{"formula": "hydroxyl-covered monoclinic HfO₂(1̄11) with OH densities of 2.3 nm⁻² (terminal) and 2.3 nm⁻² (bridging)", "case": "surface O atom (bonded to 2 H and Hf; donating an H bond to O; 0.4 Å above the adsorbate-free surface's top heavy atom) beside reacted CF3COOH (split into C2F3O2 (on Hf) and H (on O)), coverage 0.76 per nm²", "xc": "r2SCAN+rVV10", "remark": "other products may be lower", "shortest O–H bond length [angstrom]": 0.97, "max. O-H bond distance [angstrom]": 1.01, "bonded O–Hf distance [angstrom]": 2.27, "d(H···O) of the donated H-bond [angstrom]": 1.65}